{"compound": "Na5CoO4F2", "space_group": "P-1", "method": "r2SCAN meta-GGA", "largest atomic moment [μB]": 2.86, "magnetisation [T]": 0.00, "lead of parallel spins over the best other order [meV per magnetic atom]": -44}
{"compound": "SrCo2H6", "space_group": "P-31m", "method": "r2SCAN meta-GGA", "remark": "the magnetic order is undecided", "largest atomic moment [μB]": 0.94, "magnetisation [T]": 0.00, "size of the spin polarisation at Fermi level [%]": 0.0, "lead of parallel spins over the best other order [meV per magnetic atom]": -1}
{"compound": "MnNb3N4", "space_group": "Pm-3m", "method": "r2SCAN meta-GGA", "largest atomic moment [μB]": 3.67, "magnetisation [T]": 0.49, "size of the spin polarisation at Fermi level [%]": 8, "lead of parallel spins over the best other order [meV per magnetic atom]": 55.9}
{"compound": "Na3NiO3", "space_group": "P-1", "method": "r2SCAN meta-GGA", "largest atomic moment [μB]": 1.80, "magnetisation [T]": 0.00, "lead of parallel spins over the best other order [meV per magnetic atom]": -1}